Within N12-SX, perovskite ZnGeO3 (Pnma) is found to have a theoretical smallest direct gap of 4.099 eV and a median optical excitation energy of 12.02 eV.

PtS (P42/m) was studied in DFT (PBEsol), where its theoretical smallest direct gap equals 0.357 eV. In the lab, PtS (P42/mmc) shows an optical gap of 0.8 eV (298 K).

Within AM05, Sr2Ca2P2Se (I4/mmm) (at p = 1 GPa) is found to have a theoretical smallest direct gap of 0.596 eV.

HfPtS4 (C2/m) was studied in r2SCAN+D3(BJ), where its theoretical smallest direct gap equals 1.069 eV.

CO2 (C2/c) (at p = 3 GPa) was studied in HSE06+D3(BJ), where its theoretical smallest direct gap equals 8.604 eV and its hole eff. mass (directional harmonic avg.) equals 2.523 m₀.

C4Cl3CoO4Pb (R3) was studied in r2SCAN+D3(BJ), where its theoretical smallest direct gap equals 2.164 eV.

Within hybrid DFT (HSE06), ordered Cd0.375Zn0.625Te (R3m) (at p = 6 GPa) is found to have a theoretical smallest direct gap of 2.000 eV.

In2Ga3Al2P7 (R3m) (+1.5% uniaxial strain along [1-100]) was studied in hybrid DFT (HSE06), where its theoretical smallest direct gap equals 1.869 eV.